Computed values

| Crystal | System | Method | Remark | Result |
|---|---|---|---|---|
| the aqueous equilibrium [Y(H2O)8]³⁺ + C2H4O7P2⁴⁻ ⇌ [Y(C2H4O7P2)(H2O)4]⁻ + 4 H2O | ligand, in any protonation state: 1-hydroxyethane-1,1-diphosphonate | LC-ωPBE-D3(BJ)/SMD//B3LYP-D4 with no outer waters | the same calculation in ωB97M-V/SMD missed its lab check; the method's mean absolute error on like measurements is 10.4 log units | log₁₀ K$_{bind}$ (25 °C) 37.0 |
| the aqueous equilibrium [Ce(H2O)8]³⁺ + C6H5O3⁻ ⇌ [Ce(C6H5O3)(H2O)6]²⁺ + 2 H2O | ligand, in any protonation state: maltolate | r²SCAN-D4/SMD//B3LYP-D4 with 12 explicit outer waters | the same calculation in ωB97M-V/SMD missed its lab check; the method's mean absolute error on like measurements is 2.9 log units; Ce's f orbital was held fixed, which can move it by several kJ/mol | log₁₀ K$_{bind}$ (25 °C) 9.8 |
| reaction of [Cu(C$_{2}$H$_{8}$N$_{2}$)$_{2}$(H$_{2}$O)$_{2}$]²⁺ with C$_{2}$H$_{8}$N$_{2}$ in water to give [Cu(C$_{2}$H$_{8}$N$_{2}$)$_{3}$]²⁺ and 2 H$_{2}$O | ligand, in any protonation state: ethylenediamine | ωB97M-V/SMD//B3LYP-D4 with no outer waters | this method missed its lab check; the method's mean absolute error on like measurements is 9.3 log units | log₁₀ K$_{bind}$ (25 °C) 1.9; ΔG°_rxn(25 °C) -10.8 kJ mol⁻¹ |
| the aqueous equilibrium [Cr(H2O)6]³⁺ + C2H4O7P2⁴⁻ ⇌ [Cr(C2H4O7P2)(H2O)4]⁻ + 2 H2O | ligand, in any protonation state: 1-hydroxyethane-1,1-diphosphonate | ωB97M-V/SMD//B3LYP-D4 with 12 explicit outer waters | this method missed its lab check; the method's mean absolute error on like measurements is 2.5 log units | log₁₀ K$_{bind}$ (25 °C) 22.8; ΔG°_rxn(25 °C) -129.9 kJ mol⁻¹ |
| [Ir(H$_{2}$O)$_{6}$]³⁺(aq) + C$_{6}$H$_{5}$N$_{3}$(aq) ⇌ [Ir(C$_{6}$H$_{5}$N$_{3}$)(H$_{2}$O)$_{5}$]³⁺(aq) + H$_{2}$O | ligand, in any protonation state: benzotriazole | PBE0-D3(BJ)/SMD//B3LYP-D4 with 12 explicit outer waters | the same calculation in ωB97M-V/SMD missed its lab check; the method's mean absolute error on like measurements is 3.3 log units | log₁₀ K$_{bind}$ (25 °C) 10.1 |
| complex-formation step [Ga(H$_{2}$PO$_{4}$)$_{2}$(H$_{2}$O)$_{4}$]⁺ + H$_{2}$PO$_{4}$⁻ → [Ga(H$_{2}$PO$_{4}$)$_{3}$(H$_{2}$O)$_{3}$] + H$_{2}$O in aqueous medium | ligand, in any protonation state: phosphate | r²SCAN-D4/SMD//B3LYP-D4 with 12 explicit outer waters | the same calculation in ωB97M-V/SMD missed its lab check; the method's mean absolute error on like measurements is 2.9 log units | log₁₀ K$_{bind}$ (25 °C) 0.3 |
| reaction of aqueous [HfCl$_{3}$(H$_{2}$O)$_{4}$]⁺ with Cl⁻ yielding dissolved [HfCl$_{4}$(H$_{2}$O)$_{2}$] plus 2 H$_{2}$O | - | r²SCAN-D4/SMD//B3LYP-D4 with no outer waters | the same calculation in ωB97M-V/SMD missed its lab check; the method's mean absolute error on like measurements is 10.1 log units | log₁₀ K$_{bind}$ (25 °C) 9.8 |
| reaction of [Fe(C$_{2}$H$_{8}$N$_{2}$)(H$_{2}$O)$_{4}$]²⁺ with C$_{2}$H$_{8}$N$_{2}$ in water to give [Fe(C$_{2}$H$_{8}$N$_{2}$)$_{2}$(H$_{2}$O)$_{2}$]²⁺ and 2 H$_{2}$O | ligand, in any protonation state: ethylenediamine | PBE0-D3(BJ)/SMD//B3LYP-D4 with no outer waters | the same calculation in ωB97M-V/SMD missed its lab check; the method's mean absolute error on like measurements is 10.0 log units | log₁₀ K$_{bind}$ (25 °C) 9.5 |
| the aqueous equilibrium [Cd(H2PO4)(H2O)5]⁺ + H2PO4⁻ ⇌ [Cd(H2PO4)2(H2O)4] + H2O | ligand, in any protonation state: phosphate | ωB97M-V/SMD//B3LYP-D4 with 12 explicit outer waters | this method missed its lab check; the method's mean absolute error on like measurements is 2.5 log units | log₁₀ K$_{bind}$ (25 °C) 0.1; ΔG°_rxn(25 °C) -0.6 kJ mol⁻¹ |
| anation of [Ti(H$_{2}$O)$_{6}$]³⁺ by H$_{3}$SiO$_{4}$⁻ in aqueous medium to yield [Ti(H$_{3}$SiO$_{4}$)(H$_{2}$O)$_{5}$]²⁺ and H$_{2}$O | ligand, in any protonation state: silicate | ωB97M-V/SMD//B3LYP-D4 with 12 explicit outer waters | this method missed its lab check; the method's mean absolute error on like measurements is 2.5 log units | log₁₀ K$_{bind}$ (25 °C) 10.0; ΔG°_rxn(25 °C) -56.9 kJ mol⁻¹ |
| complex-formation step [Ru(C$_{2}$H$_{3}$O$_{2}$)(H$_{2}$O)$_{5}$]⁺ + C$_{2}$H$_{3}$O$_{2}$⁻ → [Ru(C$_{2}$H$_{3}$O$_{2}$)$_{2}$(H$_{2}$O)$_{4}$] + H$_{2}$O in aqueous medium | ligand, in any protonation state: acetate | ωB97M-V/SMD//B3LYP-D4 with 12 explicit outer waters | this method missed its lab check; the method's mean absolute error on like measurements is 2.5 log units | log₁₀ K$_{bind}$ (25 °C) 4.4; ΔG°_rxn(25 °C) -25.3 kJ mol⁻¹ |
| the aqueous equilibrium [Pt(SO4)(H2O)3] + SO4²⁻ ⇌ [Pt(SO4)2(H2O)2]²⁻ + H2O | ligand, in any protonation state: sulfate | ωB97M-V/C-PCM//B3LYP-D4 with no outer waters | the same calculation in ωB97M-V/SMD missed its lab check | log₁₀ K$_{bind}$ (25 °C) 16.4 |
| the aqueous equilibrium [Al(H2O)6]³⁺ + C2H4NO2⁻ ⇌ [Al(C2H4NO2)(H2O)4]²⁺ + 2 H2O | ligand, in any protonation state: glycinate | ωB97M-V/C-PCM//B3LYP-D4 with no outer waters | the same calculation in ωB97M-V/SMD missed its lab check | log₁₀ K$_{bind}$ (25 °C) 27.4 |